r2SCAN+rVV10 run on shorted capacitor of monoclinic (P21/c) HfO2 (001) between RuAl(110) electrodes, 8 cation planes thick, clamped to the polar phase's lattice, twofold axis a along the polar phase's long axis, CsCl-type RuAl strained to fit the film, abrupt single-domain model, at the wider of its two interfaces (remark: not checked against measurements) finished: interfacial O–Al contact density (O in the film, Al in the electrode) = 5.1 per nm², d_min(O_film–Al_electrode) = 1.85 Å, mean separation of film O and electrode Al atoms in contact across the interface = 1.88 Å, interfacial O–Ru contact density (O in the film, Ru in the electrode) = 6.4 per nm², d_min(O_film–Ru_electrode) = 2.12 Å, mean separation of film O and electrode Ru atoms in contact across the interface = 2.18 Å